Calculated properties

## BiMo2F11 (Ibam)
r2SCAN+U results
ΔE to next VB (same spin): 0.00 eV

## FrMgFeF6 (Imma)
r2SCAN+U results
ΔE to next VB (same spin): 0.32 eV

## Na2InPuBr6 (R3)
r2SCAN+rVV10 results
ΔE to next VB (same spin): 0.09 eV
ΔE to VB top of opposite spin: 0.44 eV

## Y3CmS6 (P2_1/m)
r2SCAN meta-GGA results
ΔE to next VB (same spin): 0.35 eV

## Cs3RuF6 (C2/m)
r2SCAN meta-GGA results
ΔE to next VB (same spin): 0.00 eV
ΔE to VB top of opposite spin: 0.43 eV

## Cs2PdIrO6 (P-3m1)
r2SCAN meta-GGA results
ΔE to next VB (same spin): 0.00 eV

## PdNbI6 (C2/m)
r2SCAN+rVV10 results
ΔE to next VB (same spin): 0.22 eV

## MnBr2Cl2 (C2/c)
r2SCAN+U+rVV10 results
ΔE to next VB (same spin): 0.65 eV

## CsFeBP3O11 (Pnma)
r2SCAN+U results
ΔE to next VB (same spin): 0.00 eV

## Sr2NiTeO6 (P2_1/c)
r2SCAN+U results
ΔE to next VB (same spin): 0.00 eV

## CaFeSi2O6 (P-1)
r2SCAN+U results
ΔE to next VB (same spin): 0.00 eV
ΔE to VB top of opposite spin: 1.27 eV

## CeZnB5O10 (P2_1/c)
r2SCAN+U results
ΔE to next VB (same spin): 0.00 eV
ΔE to VB top of opposite spin: 2.58 eV

## Nd2CuGe2O8 (Cm)
r2SCAN meta-GGA results
ΔE to next VB (same spin): 0.19 eV

## RaAc2MnS5 (I4/mcm)
r2SCAN+rVV10 results
ΔE to next VB (same spin): 0.00 eV

## PbGd2F8 (C2/m)
r2SCAN meta-GGA results
ΔE to next VB (same spin): 0.02 eV

## Rb3K3CoF8 (R-3m)
r2SCAN+U results
ΔE to next VB (same spin): 0.00 eV
ΔE to VB top of opposite spin: 0.90 eV

## KFeAsF6 (C2)
r2SCAN+U results
ΔE to next VB (same spin): 1.68 eV
ΔE to VB top of opposite spin: 1.32 eV

## FrFe2Te3 (Cmcm)
r2SCAN+rVV10 results
ΔE to next VB (same spin): 0.00 eV

## AgZn2F6 (P42/mnm)
r2SCAN meta-GGA results
ΔE to next VB (same spin): 0.00 eV

## BaMnBr5 (C2/c)
r2SCAN+U+rVV10 results
ΔE to next VB (same spin): 0.00 eV

## Cu2NiF9 (C2)
r2SCAN+U results
ΔE to next VB (same spin): 0.00 eV

## NiTaO(PO4)2 (Pnma)
r2SCAN+U results
ΔE to next VB (same spin): 0.12 eV

## Cs3Re2OCl10 (I4/mmm)
r2SCAN+rVV10 results
ΔE to next VB (same spin): 0.14 eV

## KLuCoO3 (Cmcm)
r2SCAN+U results
ΔE to next VB (same spin): 0.17 eV